DFT results

formula & space group & method & result & measured \\
\hline
trigonal TaNbC & #156 & rev-vdW-DF2 & density 11.38 g cm⁻³; energy relative to the most stable decomposition products 5 meV atom⁻¹; electronic DOS g(EF) 0.24 per eV per atom & - \\
rhombohedral ScHBr & #166 & r2SCAN+rVV10 & density 4.08 g cm⁻³; energy relative to the most stable decomposition products -63 meV atom⁻¹; cohesive energy per atom 4.02 eV/atom; electronic DOS g(EF) 0.15 per eV per atom & - \\
monoclinic UO2(O2)·4H2O & #15 & r2SCAN meta-GGA & density 3.74 g cm⁻³; energy relative to the most stable decomposition products 18 meV atom⁻¹; cohesive energy per atom 4.24 eV/atom & density = 3.58 g/cm³ (studtite, synthetic, measured specific gravity) \\
triclinic ordered PdBr0.5Cl1.5 & #1 & r2SCAN+rVV10 & density 4.60 g cm⁻³; energy relative to the most stable decomposition products 30 meV atom⁻¹; cohesive energy per atom 2.99 eV/atom & - \\